- TaNb2MoC2 (space group P3m1), Mn substituting for Ta, 1 in 4: DFT-r2SCAN energy of substitution 1.4 eV
- Y$_2$CoNi$_3$As$_4$ (yttrium cobalt nickel arsenide) (space group C222), Sn substituting for As (Sn$_{As}$) (site 3 of 3), 1 in 12: DFT-HSE06 energy of substitution 1.2 eV
- Ga$_4$In$_3$P$_3$As$_4$ (space group R3m), Cd substituting for In (Cd$_{In}$) (next to 4 As), 1 in 9: r2SCAN+D3(BJ)-ATM energy of substitution 0.8 eV
- Sc2CrSbO8 (space group Cmmm), Hf substituting for Sc, 1 in 8: DFT-PBEsol energy of substitution -1.3 eV
- TaNiGa intermetallic (space group P31m), Sn substituting for Ga (Sn$_{Ga}$), 1 in 9: DFT-r2SCAN energy of substitution 1.3 eV
- CdSnZnO$_3$ (cadmium tin zinc oxide) (space group P2$_1$/m), Li substituting for Zn (Li$_{Zn}$), 1 in 4: BLYP+D3 energy of substitution -0.6 eV
- Pd$_3$AuSb$_8$ (palladium gold antimonide) (space group R-3), In substituting for Sb (In$_{Sb}$) (next to 1 Au, 2 Pd and 1 Sb), 1 in 16: DFT-PBEsol energy of substitution 0.3 eV
- CdHgZnS$_3$ (cadmium mercury zinc sulfide) (space group P1), Ga substituting for Zn (Ga$_{Zn}$), 1 in 4: rev-vdW-DF2 energy of substitution 0.7 eV
- beta-HgS, Ga substituting for Hg (Ga$_{Hg}$), 1 in 27: DFT-HSE06 (remark: doubtful: it includes the strain energy of another functional's geometry) energy of substitution -1.0 eV
- Ti5VC3N3 (space group Pm), O substituting for N (next to 5 Ti and 1 V), 1 in 6: DFT-PBEsol energy of substitution -1.9 eV
- Mg$_3$RhAg intermetallic (space group C2/c), Li substituting for Mg (Li$_{Mg}$) (next to 2 Ag, 9 Mg and 3 Rh), 1 in 18: DFT-r2SCAN energy of substitution 0.3 eV
- InTe-II, Se substituting for Te (Se$_{Te}$), 1 in 16: PET-OMat-S (machine-learned potential) energy of substitution -0.2 eV
- ilmenite SnCdO$_3$ (space group R-3), N substituting for O (N$_{O}$), 1 in 24: DFT-HSE06 (remark: doubtful: it includes the strain energy of another functional's geometry) energy of substitution 4.8 eV
- HfPt$_3$S$_8$ (hafnium platinum sulfide) (space group C2/m), Bi substituting for Pt (Bi$_{Pt}$) (site 2 of 2), 1 in 9: vdW-DF-cx (remark: doubtful: it includes the strain energy of another functional's geometry) energy of substitution 1.1 eV
- Ca$_3$HfZr$_2$N$_6$ (calcium hafnium zirconium nitride) (space group C2/m), S substituting for N (S$_{N}$) (next to 3 Ca, 2 Hf and 1 Zr), 1 in 18: mBEEF (remark: doubtful: it includes the strain energy of another functional's geometry) energy of substitution 0.5 eV
- Cu$_3$Al intermetallic (space group Pmmn), Ge substituting for Cu (Ge$_{Cu}$) (site 1 of 2), 1 in 24: DFT-r2SCAN energy of substitution 0.6 eV
- ZrTi$_5$NbN$_7$ (zirconium titanium niobium nitride) (space group Cm), Se substituting for N (Se$_{N}$) (site 1 of 7), 1 in 21: DFT-r2SCAN energy of substitution 4.3 eV
- MgPb2SnS4 (space group P-1), Zn substituting for Mg, 1 in 4: DFT-PBEsol energy of substitution 1.9 eV
- La$_2$Ir$_4$ZnGe$_3$ (lanthanum iridium zinc germanide) (space group P-4m2), Ga substituting for Zn (Ga$_{Zn}$), 1 in 4: DFT-HSE06 energy of substitution -0.6 eV
- Cs$_3$YF$_6$ (cesium yttrium fluoride) (space group P-1), Cl substituting for F (Cl$_{F}$) (site 1 of 3), 1 in 18: SevenNet-l3i5 (machine-learned potential) energy of substitution 1.9 eV
- MgZn3Si2O8 (space group Imm2), Au substituting for Mg, 1 in 4: DFT-PBEsol energy of substitution 7.5 eV
- LiNbO3-type TiMgO$_3$ (space group R3c), Br substituting for O (Br$_{O}$), 1 in 24: DFT-HSE06 energy of substitution 6.0 eV
- alpha-W$_2$La$_2$O$_9$, Gd substituting for La (Gd$_{La}$) (site 1 of 2), 1 in 4: SCAN+rVV10 (remark: doubtful: it includes the strain energy of another functional's geometry) energy of substitution 1.0 eV
- V₂TiMoO₈ (space group No. 35), oxygen-site sulfur (S_O) (site 3 of 4), 1 in every 16 substituted: DFT-PBEsol energy of substitution 4.1 eV
- beta-Ga$_2$Se$_3$ (space group Cc), Cl substituting for Se (Cl$_{Se}$) (site 2 of 3), 1 in 30: DFT-PBEsol (remark: doubtful) energy of substitution 0.8 eV
- ordered ZnSe$_{0.75}$Te$_{0.25}$ (space group Pmm2), I substituting for Te (I$_{Te}$), 1 in 4: HSE06+D3(BJ) (remark: doubtful: it includes the strain energy of another functional's geometry) energy of substitution 0.8 eV
- YScO$_3$ (yttrium scandium oxide) (space group Pnma), Co substituting for Sc (Co$_{Sc}$), 1 in 8: r2SCAN+rVV10 (remark: doubtful: it includes the strain energy of another functional's geometry) energy of substitution 6.7 eV
- Ta$_3$W$_4$Mo intermetallic (space group P4/mmm), Nb substituting for Ta (Nb$_{Ta}$) (site 2 of 2), 1 in 12: DFT-r2SCAN energy of substitution 0.1 eV
- moncheite (PtTe$_2$), P substituting for Pt (P$_{Pt}$), 1 in 9: DFT-r2SCAN (remark: doubtful) energy of substitution 1.8 eV
- IrSn$_2$ intermetallic (space group Fm-3m), Bi substituting for Sn (Bi$_{Sn}$), 1 in 16: vdW-DF3-opt2 energy of substitution 0.5 eV
- Zn$_2$SiO$_4$-II, Cd substituting for Si (Cd$_{Si}$), 1 in 4: DFT-PBEsol energy of substitution 9.8 eV
- Ca4LaY3Te8 (space group R-3m), Br substituting for Te (next to 3 Ca, 1 La and 2 Y), 1 in 16: BEEF-vdW (remark: doubtful: it includes the strain energy of another functional's geometry) energy of substitution 0.5 eV